Simulation summary

| crystal | system | method | remark | result | experiment |
|---|---|---|---|---|---|
| Cr/GaP(001) interface | - | r²SCAN with HSE06 band edges | this method failed a lab check: a barrier's change between two contacts on one III–V crystal; this method failed a lab check: a barrier's change between two nitrides or other such compounds on Si or Ge | Schottky barrier to the conduction band 1.25 eV; Schottky barrier to the valence band 0.98 eV | Cr on GaP: Schottky barrier for electrons 1.06 eV (300 K, n-type) |
| Im-3m Cr(110) on Fd-3m MgAl2O4(110) | - | r²SCAN+rVV10 | this method failed a lab check: work of separation | work per unit area to separate the interface into two free surfaces 1.86 J m⁻² | - |
| interface between crystalline Ir3Re and a-Al2O3 | - | r2SCAN meta-GGA | a learned potential made the glass | Φ_m of the separated electrode 5.450 eV; work of adhesion W_ad for rigid separation 1.516 J m⁻² | - |
| In5Cl9(11-20)/B4C(010) interface | - | r²SCAN+rVV10 with HSE06 band edges | - | band offset VBM(In5Cl9) − VBM(B4C) -0.93 eV; band offset CBM(In5Cl9) − CBM(B4C) -1.03 eV | - |
| crystalline HfYN2 on amorphous HfO2 with 7 O/nm² between them | - | r2SCAN meta-GGA | a learned potential made the glass; this method failed its lab check | effective work function (EWF) 5.776 eV | - |
| Si(110)/LaCrO3(001) interface | - | r²SCAN+rVV10 with HSE06 band edges | - | band offset VBM(Si) − VBM(LaCrO3) 2.28 eV; band offset CBM(Si) − CBM(LaCrO3) -1.01 eV | - |
| Ir3Ni on amorphous Al2O3 | - | r2SCAN meta-GGA | a learned potential made the glass | Φ_m of the separated electrode 4.910 eV; work of adhesion W_ad for rigid separation 1.444 J m⁻² | - |
| P-4m2 AlInP2(112) [zincblende (110)] on F-43m BeTe(110) | - | r²SCAN+rVV10 with dielectric-dependent hybrid r²SCAN band edges | not checked against measurements | band offset VBM(AlInP2) − VBM(BeTe) -0.35 eV; band offset CBM(AlInP2) − CBM(BeTe) -0.70 eV | - |
| Pm-3m YMg(110) on P3121 Te(10-10) | - | r²SCAN+rVV10 | this method failed a lab check: work of separation | work per unit area to separate the interface into two free surfaces 2.37 J m⁻² | - |
| Fm-3m TaN(100) on P-3m1 BaMg2As2(10-11) | - | r²SCAN+rVV10 with HSE06 band edges | this method failed a lab check: a barrier's change between two metals on one substrate | Schottky barrier to the conduction band 0.24 eV; Schottky barrier to the valence band 1.33 eV | - |
| interfacial nitrogen impurity on germanium lattice sites, NiGe(101) on Ge(111) | 1.79×10¹⁴ per cm² | HSE06 hybrid DFT | another sort of site lies lower; an idealized interface; the same calculation in r2SCAN failed its lab check | Φ_Bn 0.61 eV; Schottky barrier height for holes 0.14 eV | - |
| ErPt2/AlGaN2(0001) interface | - | r2SCAN meta-GGA | - | interfacial energy γ 1.16 J m⁻² | - |
| SrNbO3(010) deposited on cubic GeTe(100) | - | r²SCAN+rVV10 with HSE06 band edges | this method failed a lab check: a barrier's change between two metals on one substrate | Schottky barrier to the conduction band -0.25 eV; Schottky barrier to the valence band 0.53 eV | - |
| GaAs/Ge(110) heterojunction with Al replacing an interfacial Ge atom | 1.46×10¹⁴ per cm² | HSE06 hybrid DFT | - | energy difference ΔE for Ge-site substitution in bulk-like Ge, measured from the main interface site 0.21 eV; energy on the substitutional site in the first atomic layer of Ge relative to the main interface site 0.00 eV | - |
| Ca(111)–wurtzite-type AlN(11−20) interface | - | r²SCAN+rVV10 with HSE06 band edges | - | Schottky barrier to the conduction band 2.68 eV | - |
| Ag(111) on N-ended Ti3AlN(001) (antiperovskite structure) | - | r²SCAN+rVV10 | - | reversible work per unit area to separate the interface into two free surfaces 1.88 J m⁻²; adhesion work (no more than twice the surface energy of the metal) 1.88 J m⁻²; contact angle 59 °; interlayer distance at the interface 2.42 Å | - |
| Cu3Au(111)–Sn-ended orthorhombic perovskite-type CaSnO3(010) interface | - | r²SCAN+rVV10 with HSE06 band edges | - | Schottky barrier to the conduction band 1.50 eV | - |
| interface between Nb3Cu and a-ZrO2 | - | r²SCAN with HSE06 band edges | a learned potential made the glass; doubtful | Schottky barrier to the valence band 3.964 eV | - |
| Ir(001)–Zr-ended orthorhombic perovskite-type SrZrO3(101) interface | - | r²SCAN+rVV10 | this method failed a lab check: a work of adhesion's change between two substrates | reversible work per unit area to separate the interface into two free surfaces 1.94 J m⁻²; adhesion work (no more than twice the surface energy of the metal) 1.94 J m⁻²; contact angle 117 ° | - |
| NbIr3(100)/Cu2CdSnS4(001) stack | - | r²SCAN+rVV10 | this method failed a lab check: work of separation | work per unit area to separate the interface into two free surfaces 2.58 J m⁻² | - |
| K(110) on LaGaO3(120) (orthorhombic perovskite structure) | - | r²SCAN+rVV10 | - | interlayer distance at the interface 1.53 Å | - |
| ZnS0.625Te0.375/Hg0.5Zn0.4375Mg0.0625S on GaAs(001) | - | HSE06 with spin–orbit coupling | - | band offset CBM(Hg0.5Zn0.4375Mg0.0625S) − CBM(ZnS0.625Te0.375) -1.158 eV; band offset VBM(ZnS0.625Te0.375) − VBM(Hg0.5Zn0.4375Mg0.0625S) 0.762 eV; calculated band gap E_g of ZnS0.625Te0.375 2.030 eV; calculated band gap E_g of Hg0.5Zn0.4375Mg0.0625S 1.634 eV | - |
| CoAl(110)/cubic GaN(110) stack | - | r²SCAN+rVV10 | this method failed a lab check: work of separation | work per unit area to separate the interface into two free surfaces 2.21 J m⁻² | - |
| TiPtSn(100)/CaCl2(010) stack | - | r²SCAN+rVV10 | - | work per unit area to separate the interface into two free surfaces 0.61 J m⁻²; minimum atom–atom distance between film and substrate 2.43 Å; interface dipole (ID) -0.13 eV | - |